First-principles data

Within r2SCAN+rVV10, BaSr<sub>5</sub>Te<sub>6</sub> (C2/m) is found to have a vibrational free energy (50 K) of 16 meV/atom, a vibrational free energy (100 K) of 9 meV/atom, a vibrational free energy (200 K) of -22 meV/atom, a vibrational free energy (298 K) of -64 meV/atom, a vibrational free energy (600 K) of -239 meV/atom and a vibrational free energy (1000 K) of -530 meV/atom.
VSb(PO<sub>4</sub>)<sub>2</sub> (P2<sub>1</sub>/m) was studied in r2SCAN+U, where its vibrational free energy (50 K) equals 89 meV/atom, its vibrational free energy (100 K) equals 87 meV/atom, its vibrational free energy (200 K) equals 79 meV/atom, its vibrational free energy (298 K) equals 65 meV/atom, its vibrational free energy (600 K) equals -10 meV/atom and its vibrational free energy (1000 K) equals -161 meV/atom.
ordered Mg<sub>0.8</sub>Cd<sub>0.2</sub>Te (P3m1) was studied in r2SCAN+rVV10, where its vibrational free energy (50 K) equals 26 meV/atom, its vibrational free energy (100 K) equals 19 meV/atom, its vibrational free energy (200 K) equals -6 meV/atom, its vibrational free energy (298 K) equals -43 meV/atom, its vibrational free energy (600 K) equals -198 meV/atom and its vibrational free energy (1000 K) equals -463 meV/atom.
Ba<sub>2</sub>PtH<sub>6</sub> (Cmce) was studied in DFT-r2SCAN, where its vibrational free energy (50 K) equals 125 meV/atom, its vibrational free energy (100 K) equals 122 meV/atom, its vibrational free energy (200 K) equals 110 meV/atom, its vibrational free energy (298 K) equals 93 meV/atom, its vibrational free energy (600 K) equals 14 meV/atom and its vibrational free energy (1000 K) equals -137 meV/atom.
alpha-Hg<sub>2</sub>MoO<sub>4</sub> was studied in r2SCAN+rVV10, where its vibrational free energy (50 K) equals 56 meV/atom, its vibrational free energy (100 K) equals 52 meV/atom, its vibrational free energy (200 K) equals 34 meV/atom, its vibrational free energy (298 K) equals 9 meV/atom, its vibrational free energy (600 K) equals -107 meV/atom and its vibrational free energy (1000 K) equals -316 meV/atom.
Ag<sub>2</sub>F<sub>5</sub> (C2/m) was studied in DFT-r2SCAN, where its vibrational free energy (50 K) equals 44 meV/atom, its vibrational free energy (100 K) equals 41 meV/atom, its vibrational free energy (200 K) equals 24 meV/atom, its vibrational free energy (298 K) equals -2 meV/atom, its vibrational free energy (600 K) equals -121 meV/atom and its vibrational free energy (1000 K) equals -337 meV/atom.
BaSrCu<sub>2</sub>O<sub>4</sub> (Amm2) was studied in DFT-r2SCAN, where its vibrational free energy (50 K) equals 49 meV/atom, its vibrational free energy (100 K) equals 46 meV/atom, its vibrational free energy (200 K) equals 33 meV/atom, its vibrational free energy (298 K) equals 10 meV/atom, its vibrational free energy (600 K) equals -98 meV/atom and its vibrational free energy (1000 K) equals -299 meV/atom.
Cs<sub>2</sub>K<sub>2</sub>RuO<sub>4</sub> (C2/m) was studied in DFT-r2SCAN, where its vibrational free energy (50 K) equals 40 meV/atom, its vibrational free energy (100 K) equals 36 meV/atom, its vibrational free energy (200 K) equals 16 meV/atom, its vibrational free energy (298 K) equals -14 meV/atom, its vibrational free energy (600 K) equals -146 meV/atom and its vibrational free energy (1000 K) equals -378 meV/atom.
MgZr4N5 (I4/m) was studied in DFT-r2SCAN, where its vibrational free energy (50 K) equals 66 meV/atom, its vibrational free energy (100 K) equals 65 meV/atom, its vibrational free energy (200 K) equals 58 meV/atom, its vibrational free energy (298 K) equals 43 meV/atom, its vibrational free energy (600 K) equals -37 meV/atom and its vibrational free energy (1000 K) equals -200 meV/atom.
Within DFT-r2SCAN, Sr<sub>2</sub>InGaS<sub>5</sub> (Cmc2<sub>1</sub>) is found to have a vibrational free energy (50 K) of 33 meV/atom, a vibrational free energy (100 K) of 29 meV/atom, a vibrational free energy (200 K) of 10 meV/atom, a vibrational free energy (298 K) of -19 meV/atom, a vibrational free energy (600 K) of -151 meV/atom and a vibrational free energy (1000 K) of -385 meV/atom.
Within DFT-r2SCAN, HfVGe (P4/nmm) is found to have a vibrational free energy (50 K) of 36 meV/atom, a vibrational free energy (100 K) of 33 meV/atom, a vibrational free energy (200 K) of 17 meV/atom, a vibrational free energy (298 K) of -9 meV/atom, a vibrational free energy (600 K) of -131 meV/atom and a vibrational free energy (1000 K) of -352 meV/atom.
Within DFT-r2SCAN, EuGaSn (P6<sub>3</sub>/mmc) is found to have a vibrational free energy (50 K) of 19 meV/atom, a vibrational free energy (100 K) of 13 meV/atom, a vibrational free energy (200 K) of -15 meV/atom, a vibrational free energy (298 K) of -55 meV/atom, a vibrational free energy (600 K) of -221 meV/atom and a vibrational free energy (1000 K) of -501 meV/atom.
La<sub>2</sub>BiCuS<sub>5</sub> (Pnma) was studied in DFT-r2SCAN, where its vibrational free energy (50 K) equals 30 meV/atom, its vibrational free energy (100 K) equals 25 meV/atom, its vibrational free energy (200 K) equals 4 meV/atom, its vibrational free energy (298 K) equals -28 meV/atom, its vibrational free energy (600 K) equals -168 meV/atom and its vibrational free energy (1000 K) equals -413 meV/atom.
CrO(SeO<sub>4</sub>) (P-1) was studied in DFT-r2SCAN, where its vibrational free energy (50 K) equals 77 meV/atom, its vibrational free energy (100 K) equals 76 meV/atom, its vibrational free energy (200 K) equals 68 meV/atom, its vibrational free energy (298 K) equals 53 meV/atom, its vibrational free energy (600 K) equals -25 meV/atom and its vibrational free energy (1000 K) equals -183 meV/atom.
C<sub>7</sub>H<sub>6</sub>BFO<sub>3</sub> (P-1) was studied in r2SCAN+rVV10, where its vibrational free energy (50 K) equals 194 meV/atom, its vibrational free energy (100 K) equals 192 meV/atom, its vibrational free energy (200 K) equals 186 meV/atom, its vibrational free energy (298 K) equals 176 meV/atom, its vibrational free energy (600 K) equals 126 meV/atom and its vibrational free energy (1000 K) equals 22 meV/atom.
Co<sub>3</sub>InSnS<sub>2</sub> (R-3m) was studied in DFT-r2SCAN, where its vibrational free energy (50 K) equals 40 meV/atom, its vibrational free energy (100 K) equals 37 meV/atom, its vibrational free energy (200 K) equals 22 meV/atom, its vibrational free energy (298 K) equals -4 meV/atom, its vibrational free energy (600 K) equals -122 meV/atom and its vibrational free energy (1000 K) equals -339 meV/atom.